Computed values

As measured, unstrained LaAlO3 (perovskite) has a band gap of 5.6 eV (d-state bandgap). According to GW (G0W0 from PBE), cubic LaAlO3 (-1% biaxial strain in the (111) plane) has a calculated band gap of 4.81 eV.